DD-PBE0 on HSE06 geometries run on wurtzite aluminium nitride, Si(Al)-Ge(Al) associate, charge +1, spin 1/2, about Cs symmetry, nucleus: N with 1 Si at 1.72 Å, 2 Al at 1.89 Å and 1 Ge at 2.24 Å, 2.24 Å from the atom with the most spin (remark: this charge is never the stable one) finished: isotropic ¹⁴N hyperfine coupling a = 97.4 MHz, axial ¹⁴N hyperfine coupling b (A∥ = a + 2b) = 10.3 MHz, quadrupole coupling eQVzz/h of ¹⁴N = -0.79 MHz, net spin on the atom (in its Voronoi cell) = 0.228 electrons